{"compound": "cubic Ta3HfC4", "space_group": "Pm-3m", "method": "r2SCAN meta-GGA", "ρ [g/cm^3]": 14.02, "ΔE vs. competing phases [meV per atom]": 11, "cohesion energy [eV/atom]": 8.39, "density of states at the Fermi level [per eV per atom]": 0.27}
{"compound": "ZrTe", "space_group": "P-6m2", "method": "r2SCAN meta-GGA", "ρ [g/cm^3]": 7.49, "ΔE vs. competing phases [meV per atom]": -26, "cohesion energy [eV/atom]": 5.02, "density of states at the Fermi level [per eV per atom]": 0.12}
{"compound": "tetragonal Rh4Co5", "space_group": "I4/mmm", "method": "r2SCAN meta-GGA", "ρ [g/cm^3]": 10.42, "ΔE vs. competing phases [meV per atom]": 47, "cohesion energy [eV/atom]": 5.02, "density of states at the Fermi level [per eV per atom]": 0.89}
{"compound": "triclinic ZnNi3Si2", "space_group": "P1", "method": "r2SCAN meta-GGA", "ρ [g/cm^3]": 7.30, "ΔE vs. competing phases [meV per atom]": 16, "cohesion energy [eV/atom]": 4.56, "density of states at the Fermi level [per eV per atom]": 0.32}
{"compound": "Y3HgTe2", "space_group": "P-3m1", "method": "r2SCAN+rVV10", "ρ [g/cm^3]": 6.97, "ΔE vs. competing phases [meV per atom]": 29, "cohesion energy [eV/atom]": 4.36, "density of states at the Fermi level [per eV per atom]": 0.40}
{"compound": "cubic AlAg3", "space_group": "Pm-3m", "method": "r2SCAN meta-GGA", "ρ [g/cm^3]": 8.74, "ΔE vs. competing phases [meV per atom]": 42, "cohesion energy [eV/atom]": 3.07, "density of states at the Fermi level [per eV per atom]": 0.28, "measured": "AlAg3 (Mn type (cP20), P4332): density 8.7 g/cm³"}
{"compound": "SeO2", "space_group": "P42/mbc", "method": "r2SCAN+rVV10", "ρ [g/cm^3]": 4.24, "ΔE vs. competing phases [meV per atom]": -198, "cohesion energy [eV/atom]": 3.55, "measured": "density 4.161 g/cm³ (selenolite, tetragonal, 299 K, X-ray diffraction)"}
{"compound": "hexagonal graphite (C)", "method": "r2SCAN+rVV10", "ρ [g/cm^3]": 2.29, "ΔE vs. competing phases [meV per atom]": 0, "cohesion energy [eV/atom]": 7.71, "density of states at the Fermi level [per eV per atom]": 0.00, "measured": "density 3.52 g/cm³ (hexagonal diamond (lonsdaleite, 2H), theoretical density from lattice constants), cohesive energy 711 kJ/mol (graphite, 0 K)"}
{"compound": "orthorhombic ThGdKTe6", "space_group": "Imm2", "method": "r2SCAN meta-GGA", "ρ [g/cm^3]": 6.06, "ΔE vs. competing phases [meV per atom]": 19, "cohesion energy [eV/atom]": 3.95}
{"compound": "Re3Ge7", "space_group": "Cmcm", "method": "r2SCAN meta-GGA", "ρ [g/cm^3]": 10.98, "cohesion energy [eV/atom]": 4.95, "density of states at the Fermi level [per eV per atom]": 0.16}
{"compound": "Fe5Ir3", "space_group": "Cmmm", "method": "r2SCAN meta-GGA", "ρ [g/cm^3]": 13.46, "ΔE vs. competing phases [meV per atom]": 11, "cohesion energy [eV/atom]": 5.76, "density of states at the Fermi level [per eV per atom]": 0.30}
{"compound": "rhombohedral GaZnPS", "space_group": "R3m", "method": "r2SCAN+rVV10", "ρ [g/cm^3]": 4.08, "cohesion energy [eV/atom]": 3.35, "density of states at the Fermi level [per eV per atom]": 0.058}
{"compound": "orthorhombic AlZnAsSe", "space_group": "Pmn2_1", "method": "r2SCAN meta-GGA", "ρ [g/cm^3]": 4.49, "ΔE vs. competing phases [meV per atom]": 2, "cohesion energy [eV/atom]": 3.35}
{"compound": "AlSiCN", "space_group": "P3m1", "method": "r2SCAN meta-GGA", "ρ [g/cm^3]": 3.16, "ΔE vs. competing phases [meV per atom]": 503, "cohesion energy [eV/atom]": 5.63}
{"compound": "trigonal Ga2Ti6H", "space_group": "P-3m1", "method": "r2SCAN meta-GGA", "ρ [g/cm^3]": 5.45, "ΔE vs. competing phases [meV per atom]": 16, "cohesion energy [eV/atom]": 4.41, "density of states at the Fermi level [per eV per atom]": 0.54}
{"compound": "Mn3FeGe2", "space_group": "Ibam", "method": "r2SCAN meta-GGA", "ρ [g/cm^3]": 6.95, "ΔE vs. competing phases [meV per atom]": 8, "cohesion energy [eV/atom]": 3.85, "density of states at the Fermi level [per eV per atom]": 0.70}